Simulation summary

When the metal atom (of those within 4 Å) whose 1s level changes most at an O vacancy (charge +2) in amorphous In-Ga mixed oxide with a molar In-to-Ga ratio of 1:2 is calculated with r²SCAN ΔSCF (remark: not checked against measurements; a learned potential made the glass; without the cell's charged background, about 0.2 eV higher per unit of positive charge; some sites include a lasting rearrangement of the glass), the lowest In 3d chemical shift from the mean indium binding energy in the defect-free film (16 sites where the atom is indium) is -0.17 eV and the maximum ΔE_B(In 3d) over 16 In-occupied sites, referenced to the mean for In in the defect-free film is 0.63 eV. We ran LAK ΔSCF on r²SCAN geometries on an In atom (neighbours O at 2.03, 2.04, 2.06 and 2.11 Å; nearest metal In at 3.24 Å; 2.44 Å from the defect) at an O vacancy (charge +2; the missing O was bonded to 1 In and 2 Ga; nearest metals In at 2.4 Å, Ga at 2.9 Å, In at 3.3 Å, Ga at 3.4 Å and Ga at 3.5 Å) in amorphous In-Ga mixed oxide with a molar In-to-Ga ratio of 1:1 (remark: not checked against measurements; a learned potential made the glass; includes a lasting rearrangement of the glass; without the cell's charged background, about 0.2 eV higher per unit of positive charge) and found that its In 3d binding energy relative to the average for indium in the defect-free film is 0.25 eV. When an In atom (neighbours O at 2.07, 2.07, 2.08, 2.09 and 2.18 Å; nearest metal Zn at 3.22 Å; 2.63 Å from the defect) at interstitial H (charge +1; as a hydroxyl; nearest metals Zn at 2.4 Å, In at 2.6 Å, In at 2.7 Å, In at 2.7 Å and Zn at 3.0 Å) in amorphous In-Zn mixed oxide with a molar In-to-Zn ratio of 2:1 is calculated with r²SCAN ΔSCF (remark: not checked against measurements; a learned potential made the glass; includes a lasting rearrangement of the glass; without the cell's charged background, about 0.2 eV higher per unit of positive charge), the In 3d binding energy relative to the average for indium in the defect-free film is -0.12 eV. We ran r²SCAN ΔSCF on an In atom (with a share of the trapped electrons; neighbours O at 2.10, 2.13, 2.21 and 2.22 Å; nearest metal Zn at 3.00 Å; 1.62 Å from the defect) at an O vacancy (charge 0; the missing O was bonded to 2 In and 2 Zn; nearest metals In at 1.6 Å, In at 1.8 Å, Zn at 2.3 Å, Zn at 2.5 Å and Zn at 3.2 Å) in amorphous In-Ga-Zn oxide (In:Ga:Zn = 3:1:1) (remark: not checked against measurements; a learned potential made the glass; includes a lasting rearrangement of the glass) and found that its In 3d binding energy relative to the average for indium in the defect-free film is -0.40 eV. We ran r²SCAN ΔSCF on an In atom (with a share of the trapped electrons; neighbours O at 2.07, 2.30 and 2.31 Å; nearest metal In at 2.80 Å; 1.41 Å from the defect) at an O vacancy with one H 3.0 Å away (charge -1; as H on metal; the missing O was bonded to 2 In and 1 Zn; the metals nearest to the vacant site are In at 1.4 Å, In at 2.4 Å, Zn at 2.6 Å, Ga at 3.1 Å and In at 3.7 Å) in a-InGaZnO4 at a low density of 4.75 g/cm³ (remark: not checked against measurements; a learned potential made the glass; metals trap two of the electrons, and in HSE06 such forms are almost never as stable as charge +1; without the cell's charged background, about 0.2 eV higher per unit of positive charge) and found that its In 3d binding energy relative to the average for indium in the defect-free film is -0.46 eV. When an In atom (neighbours O at 2.06, 2.11, 2.13 and 2.17 Å; H at 1.89 Å; nearest metal Zn at 2.99 Å; 1.89 Å from the defect) at an O vacancy holding one H (charge +1; as H on metal; the missing O was bonded to 3 In and 1 Zn; nearest metals In at 2.1 Å, In at 2.2 Å, In at 2.6 Å, Zn at 3.3 Å and In at 3.4 Å) in amorphous In-Zn mixed oxide with a molar In-to-Zn ratio of 5:1 is calculated with HSE06 ΔSCF on r²SCAN geometries (remark: not checked against measurements; a learned potential made the glass; without the cell's charged background, about 0.2 eV higher per unit of positive charge), the In 3d binding energy relative to the average for indium in the defect-free film is 0.20 eV. We ran r²SCAN ΔSCF on tellurium incorporated on the arsenic sublattice (Te_{As}) in CuAu-I ordered In0.5Ga0.5As (In and Ga in alternate (001) planes (the real alloy is mostly random), charge +1, atom: In with 3 As at 2.60 to 2.61 Å and 1 Te at 2.85 Å, 2.9 Å from the defect) (remark: such values missed their lab check, which had only other elements; one k-point can split like atoms by about 0.3 eV) and found that its In 3d core-level shift relative to the perfect crystal is 0.43 eV, its In 3d initial-state CLS vs. defect-free bulk is 0.43 eV and its final-state term of the In 3d CLS (referenced to the defect-free bulk) is 0.00 eV. When the aluminum-indium pair (Al_{Ga}–In_{Ga}) in β-Ga2O3 (C2/m) (charge 0, on the Ga site with 6 O at 1.94 to 2.07 Å, atom: In with 6 O at 2.07 to 2.21 Å, part of the defect) is calculated with HSE06 ΔSCF on r²SCAN geometries (remark: such values missed their lab check, which had only other elements), the ΔE_B(In 3d) relative to In_Ga (q = 0) is 0.03 eV. We ran LAK ΔSCF on r²SCAN geometries on an In atom (with a share of the trapped electrons; neighbours O at 2.16, 2.18 and 2.21 Å; nearest metal Zn at 3.06 Å; 2.33 Å from the defect) at an O vacancy holding two H (charge 0; as one H on metal and a hydroxyl; the missing O was bonded to 2 In and 1 Ga; nearest metals Ga at 1.9 Å, In at 2.3 Å, In at 2.5 Å, Zn at 3.2 Å and Zn at 3.8 Å) in amorphous mixed oxide of indium, gallium and zinc in the atomic proportions 5:1:6 (remark: not checked against measurements; a learned potential made the glass; it may ionize in a larger cell) and found that its In 3d binding energy relative to the average for indium in the defect-free film is -1.03 eV. When an In atom (neighbours O at 2.03, 2.05, 2.07 and 2.12 Å; nearest metal In at 3.11 Å; 2.44 Å from the defect) at an O vacancy (charge +2; the missing O was bonded to 2 In and 1 Zn; nearest metals Zn at 2.1 Å, In at 2.4 Å, In at 2.8 Å, Zn at 3.1 Å and Zn at 3.1 Å) in amorphous mixed oxide of indium, gallium and zinc in the atomic proportions 2:1:3 is calculated with r²SCAN ΔSCF (remark: not checked against measurements; a learned potential made the glass; includes a lasting rearrangement of the glass; without the cell's charged background, about 0.2 eV higher per unit of positive charge), the In 3d binding energy relative to the average for indium in the defect-free film is 0.38 eV.